Simulation summary

Compound	Space group	System	Functional	Remark	Result
beta-Ta2N	-	Ge at the Ta position, x_Ge = 16.7%	DFT-LDA	-	N(E) within ~0.4 eV of EF 0.373 states/eV per atom
ScAgGe	P-6m2	Al substituting for Ge, 1 in 12	r²SCAN	-	N(E) within ~0.4 eV of EF 0.267 states/eV per atom
HfMn4Ga	F-43m	neutral Ga antisite on the Hf site, 24 atoms per supercell	r²SCAN	doubtful: the cell may not be fully relaxed	N(E) within ~0.4 eV of EF 1.126 states/eV per atom; spin polarization P close to the Fermi level 16.44 %; total magnetization of the cell 22.81 Bohr magnetons; maximum site-projected spin moment 1.913 Bohr magnetons
SrGe3	I4/mmm	-	HSE	-	N(E) within ~0.4 eV of EF 0.330 states/eV per atom
Sc4Pd2CuGa	R-3m	neutral Cu antisite on the Ga site, 32 atoms per supercell	r²SCAN	-	N(E) within ~0.4 eV of EF 0.617 states/eV per atom
PtSnNb2S8	-	sheet	GGA-PBEsol	-	N(E) within ~0.4 eV of EF 0.321 states/eV per atom
CaIn2Ge2	P-3m1	Na at the Ca position, substituted fraction x = 1/6	HSE	-	N(E) within ~0.4 eV of EF 0.129 states/eV per atom
TiVCrMn	F-43m	-	MS-PBEl	-	N(E) within ~0.4 eV of EF 1.210 states/eV per atom
Ba8Pd3Cu	R-3m	-	r²SCAN+rVV10	-	N(E) within ~0.4 eV of EF 0.771 states/eV per atom
LaAg9Zn3	P-1	Cd at the Ag position (10-fold site), substituted fraction x = 1/18	r²SCAN	-	N(E) within ~0.4 eV of EF 0.385 states/eV per atom
HfMoN2	P312	Bi substituting for Mo (site 3 of 3), 1 in 9	HSE	-	N(E) within ~0.4 eV of EF 0.236 states/eV per atom
Hf6NO	P-31c	-	MVS	-	N(E) within ~0.4 eV of EF 0.417 states/eV per atom
Ti3SiO	Cmcm	As substituting for Si, 1 in 6	HSE12s	-	N(E) within ~0.4 eV of EF 0.307 states/eV per atom
Cr4AuGeC2	P-6m2	-	GGA-PBEsol	-	N(E) within ~0.4 eV of EF 0.996 states/eV per atom
Pt3Ni5	Cmmm	neutral Pt vacancy (next to 10 Ni and 2 Pt), 32-atom cell	r²SCAN	-	N(E) within ~0.4 eV of EF 0.991 states/eV per atom; spin polarization P close to the Fermi level -62.47 %; total magnetization of the cell 21.52 Bohr magnetons; maximum site-projected spin moment 0.984 Bohr magnetons
MoPt3	P4/mmm	Mn substituting for Mo, 1 in 9	OFR2	-	N(E) within ~0.4 eV of EF 0.811 states/eV per atom; spin polarization P close to the Fermi level 2.51 %; total magnetization of the cell 3.637 Bohr magnetons; maximum site-projected spin moment 3.612 Bohr magnetons
güggenite (MgCu2O3)	-	C at the O position (5-fold site), x_C = 16.7%	r²SCAN	-	N(E) within ~0.4 eV of EF 0.329 states/eV per atom
Hf4AuZnC2	P-6m2	-	r²SCAN+D3(BJ)-ATM	-	N(E) within ~0.4 eV of EF 0.544 states/eV per atom
Pd2Al	Pnma	-	vdW-DF3-opt2	-	N(E) within ~0.4 eV of EF 0.355 states/eV per atom
Ti4Ru5Al	P4/mmm	Hf at the Ti position (14-fold site), x_Hf = 25%	PBEsol+SOC	-	N(E) within ~0.4 eV of EF 0.308 states/eV per atom
Ba3LaFe2O9	P-3m1	-	HSE	-	N(E) within ~0.4 eV of EF 0.117 states/eV per atom; spin polarization P close to the Fermi level 99.89 %; maximum site-projected spin moment 3.341 Bohr magnetons
Sr2LaFe3O9	P-3m1	Mn substituting for Fe (site 1 of 2), 1 in 9	r²SCAN	-	N(E) within ~0.4 eV of EF 0.191 states/eV per atom; spin polarization P close to the Fermi level -6.05 %; total magnetization of the cell 36.08 Bohr magnetons; maximum site-projected spin moment 3.464 Bohr magnetons
Pd3In	Pm-3m	-	r²SCAN	-	N(E) within ~0.4 eV of EF 0.722 states/eV per atom
HfCrAlC	P-6m2	-	HSE	-	N(E) within ~0.4 eV of EF 0.261 states/eV per atom; spin polarization P close to the Fermi level 1.41 %; maximum site-projected spin moment 2.321 Bohr magnetons